{"formula": "one adsorbed O atom on the bare (110) surface of InAs", "xc": "r²SCAN+rVV10", "remark": "the saddle lies beneath the surface; may depend on the cell and k-mesh", "distance to the nearest In atom (at the easiest hop's saddle) [Å]": 2.12, "height above the clean surface's outermost atom (at the easiest hop's saddle) [Å]": -2.13, "Bader charge (at the easiest hop's saddle) [e]": -1.18, "magnitude of its Hirshfeld spin moment (at the easiest hop's saddle) [μB]": 0.09}